[HSE06] Cs3VO2S2(100) surface (Imm2), 13.0 Å thick film: ionization potential = 4.76 eV
[r²SCAN] MoNiB2, film, in (001) orientation,, thickness ≈ 13 Å, indices referred to the ordered cell, Pt substituted for the outermost Ni: DOS near EF (about ±0.2 eV) = 0.370 states/eV per atom
[HSE06] V10Mn (C2/m): calculated bandgap energy = 0.00 eV
[r²SCAN] TaNbAgS4, free-standing 2D crystal (remark: doubtful): WF = 5.92 eV
[rMS-RPBEl] IrAuSn4, (101) film, about 11 Å thick ({111} on the underlying cubic axes): DOS near EF (about ±0.2 eV) = 0.399 states/eV per atom
[optB88-vdW] NbW6Mo (P4/mmm), neutral Mo_W (site 3 of 3), relative to the pure elements, supercell of 32 atoms (remark: doubtful: it includes the strain energy of another functional's geometry): defect formation energy = -0.04 eV
[HSE06] Ca3Ni8In (R3m), Mn_Ni (site 3 of 4), 12.5% Mn-doped: DOS near EF (about ±0.4 eV) = 0.307 states/eV per atom, spin polarisation near the Fermi level = 8.42 %, total spin magnetic moment of the cell = 7.277 μB, largest on-site spin moment = 4.007 μB
[GGA-PBEsol] Nb5Pd2 (I4/mmm), neutral C_i, in the niobium-rich limit, using a cell of 35 atoms: defect formation energy = -0.42 eV
[PBEsol+SOC] UCuGa (P63/mmc), (10-10) surface, 11.9 Å film: WF = 4.62 eV
[rVV10] CoPt3Se8 (R-3m), sheet, 1 layer: DOS near EF (about ±0.2 eV) = 0.895 states/eV per atom
[r²SCAN] Sn2GeSi2 (P1), neutral Vac_Ge (next to 1 Si and 3 Sn), calculated in a cell of 30 atoms: avg. 1NN radial relaxation around the defect (+ outward, − inward) = -0.346 Å, maximum atomic displacement in the host lattice = 0.523 Å
[MACE-MPA-0 (machine-learned potential)] Be12Pd (I4/mmm), Ni_Pd, 1/4 substitution: ΔE_sub = 0.58 eV
[PET-OMat-S+D3(BJ) (machine-learned potential)] KGeCl3 (P-1), neutral Ge_i, relative to the pure elements, supercell of 30 atoms: defect formation energy = 2.01 eV
[HSE06] NbW4Mo(110) surface (Amm2), 7.8 Å thick film: DOS near EF (about ±0.2 eV) = 0.568 states/eV per atom
[r2SCAN+SOC] TiMo2Al2(100) surface (P4/mbm), 6.7 Å thick film: WF = 4.22 eV
[GGA-PBEsol] TaAuAg, film, in (110) orientation,, ~8 Å thick, outermost Ag replaced by Cd: DOS near EF (about ±0.2 eV) = 0.461 states/eV per atom